Calculated properties

crystal	space group	case	theory	remark	result
orthorhombic Pr4AgTe3	Cmmm	-	r2SCAN+rVV10	4f moments left out	net magnetic moment μ 0.0 Bohr magnetons per atom
trigonal Au4In3Pb3	P3m1	(11-20) facet	r2SCAN	-	work function 4.1 eV
InAsO3	R3m	-	PBE0	-	calculated energy gap 5.0 eV
monoclinic Rb2Cd2Si2O7	C2/c	-	r2SCAN+rVV10	-	mass density 4.26 g/cm³; decomposition energy (negative if stable) 22 meV atom⁻¹; energy of cohesion 4.91 eV atom⁻¹
InGaN2	I-42d	-	r2SCAN	-	mass density 6.62 g/cm³; decomposition energy (negative if stable) 33 meV atom⁻¹; energy of cohesion 4.05 eV atom⁻¹
Sr2CaWO6	P21/c	-	Boltzmann equation in r2SCAN	-	wave-like tunneling fraction of the lattice thermal conductivity at 300 K from the Boltzmann transport equation with r2SCAN 15.03 %; lattice thermal conductivity anisotropy ratio κ_max/κ_min at 300 K (BTE, r2SCAN) 1.19; minimum principal component of κph(300 K) from the BTE at the r²SCAN level 2.48 W/m·K; mode-averaged phonon linewidth normalized by frequency at 300 K with the r2SCAN meta-GGA 3.4 %; lattice thermal conductivity (κxx + κyy + κzz)/3 at 300 K in r2SCAN 2.69 W/m·K
tetragonal Gd2Mo3O12	P-421m	-	r2SCAN	the magnetic order is undecided	largest atomic magnetic moment 6.86 μ_B; saturation magnetisation μ_0M_s 0.00 T; energetic preference for ferromagnetism over the lowest-lying alternative ordering 0.0 meV per magnetic atom
In6MoO12	R-3	-	r2SCAN	-	κ_lat along the a axis at 300 K from the phonon Boltzmann equation in r2SCAN 2.07 W/m·K; κph(300 K) parallel to b from the Peierls–Boltzmann equation at the r²SCAN level 2.07 W/m·K; c-axis lattice thermal conductivity at 300 K from the Boltzmann transport equation with r2SCAN 2.48 W/m·K; MFP below which phonons contribute 50% of κ_lat at 300 K (r²SCAN, BTE) 12.9 nm; κL (avg., isotopically pure, 300 K, r2SCAN-BTE) 2.21 W/m·K; proportion of heat-carrying phonon scattering due to four-phonon interactions in an r2SCAN BTE calculation at 300 K 11.0 %
CoPdO2 delafossite	-	-	r2SCAN	-	E_f -1.1 eV atom⁻¹
tetragonal Ag4HfTe4	I-42m	-	r2SCAN	-	G 14 GPa; E-modulus 37 GPa
Mg2CdZnO4	I-42m	(103) surface	r2SCAN	-	surface energy σ 1.5 J/m2
CeHf3O8	P-1	-	r2SCAN	-	E_f -3.7 eV atom⁻¹
orthorhombic Ti6MoCo5	Immm	(100) facet	r2SCAN	-	work function 4.3 eV
rhombohedral Y2In2S	R-3m	-	r2SCAN	-	bulk modulus B0 59 GPa
BaMn6O12	C2/m	-	r2SCAN	-	bulk modulus B0 145 GPa
cubic Sr3Ni4In4	I-43m	-	r2SCAN, for the best-conducting or the mean polarisation	above a zero of ε1 at 0.26 eV that is too damped to count	lowest plasmon energy for the most conductive or the average polarisation 11.40 eV